Calculated properties

orthorhombic CsRb3Ni2Bi4 (space group Amm2, No. 38) / DFT-HSE06 (remark: doubtful: it includes the strain energy of another functional's geometry) / energy of mixing from Cs2NiBi2 and Rb2NiBi2 in the Cmcm structure: -8.156 meV/atom